Computed values

Formula; System; Theory; Remark; vL along c at constant D [km/s]
Gd-doped wurtzite GaN with Gd on 41.7% of cation sites; 0 GPa, Ga₂₈Gd₂₀N₄₈ quasirandom supercell, single configuration; r²SCAN+rVV10; not checked against measurements; 5.55
wurtzite-structure AlN containing 4.17 at.% calcium and 4.17 at.% hafnium relative to total cations; 0 GPa, Al₄₄Ca₂Hf₂N₄₈ quasirandom supercell, single configuration; LDA; -; 9.68
wurtzite AlN with Ca on 4.17% of the cation sites and Ge on 4.17% of the cation sites; stress-free, one quasi-random Al44Ca2Ge2N48 cell; r²SCAN+rVV10; -; 10.66
wurtzite-structure AlN containing 16.7 at.% calcium and 16.7 at.% zirconium relative to total cations; (0001) epitaxial film, -3% biaxial strain, alloy modeled by one Al₃₂Ca₈Zr₈N₄₈ SQS; LDA; not checked against measurements; 8.68
wurtzite AlN with Ga on 50% of the cation sites; stress-free, one quasi-random Al24Ga24N48 cell; r2SCAN; -; 9.32
wurtzite-structure AlN containing 8.33 at.% strontium and 8.33 at.% zirconium relative to total cations; 0 GPa, Al₄₀Sr₄Zr₄N₄₈ quasirandom supercell, single configuration; r²SCAN+rVV10; -; 9.20
wurtzite-structure ZnO containing 16.7 at.% lithium and 16.7 at.% yttrium relative to total cations; 0 GPa, Zn₃₂Li₈Y₈O₄₈ quasirandom supercell, single configuration; r2SCAN; not checked against measurements; 5.85
In-doped wurtzite Al₀.₈₃Sc₀.₁₇N with In on 4.17% of cation sites; 0 GPa, Al₃₈Sc₈In₂N₄₈ quasirandom supercell, single configuration; HSE06; -; 9.55